InGa4AlN6 [P3m1, no. 156], neutral antisite indium on the gallium sublattice (site 2 of 4), 36-atom cell by DFT (PBE) => avg. 1NN radial relaxation around the defect (+ outward, − inward) 0.158 Å, maximum displacement of a host atom from its unrelaxed position 0.187 Å
WMo2TiSe8 [P-6m2, no. 187], neutral molybdenum vacancy, 36-atom cell by PBE+D3(BJ) => avg. 1NN radial relaxation around the defect (+ outward, − inward) -0.012 Å, maximum displacement of a host atom from its unrelaxed position 0.044 Å
Mo4GaSe8 [F-43m, no. 216], neutral antisite molybdenum on the selenium sublattice (4-fold site), 26-atom cell by DFT (PBEsol) => avg. 1NN radial relaxation around the defect (+ outward, − inward) -0.101 Å, maximum displacement of a host atom from its unrelaxed position 0.355 Å
ScZnInO4 [R3m, no. 160], neutral antisite indium on the scandium sublattice, under +3% of biaxial strain in the (0001) plane, 28-atom cell by DFT (PBEsol) => avg. 1NN radial relaxation around the defect (+ outward, − inward) 0.051 Å, maximum displacement of a host atom from its unrelaxed position 0.070 Å
HfNCl [Pmmn, no. 59], neutral antisite chlorine on the nitrogen sublattice, 24-atom cell by PBE+D3(BJ) => avg. 1NN radial relaxation around the defect (+ outward, − inward) 0.049 Å, maximum displacement of a host atom from its unrelaxed position 0.411 Å
NbWAl10 [P312, no. 149], neutral aluminum vacancy (site 3 of 5), 36-atom cell by DFT (PBE) => avg. 1NN radial relaxation around the defect (+ outward, − inward) -0.023 Å, maximum displacement of a host atom from its unrelaxed position 0.131 Å
Pb2Bi2Te5 [P-3m1], neutral Te-on-Bi antisite, 36-atom cell by r2SCAN+rVV10 => avg. 1NN radial relaxation around the defect (+ outward, − inward) 0.124 Å, maximum displacement of a host atom from its unrelaxed position 0.315 Å
LaSbTe [P4/nmm, no. 129], neutral antimony vacancy, 24-atom cell by r2SCAN meta-GGA => avg. 1NN radial relaxation around the defect (+ outward, − inward) -0.003 Å, maximum displacement of a host atom from its unrelaxed position 0.053 Å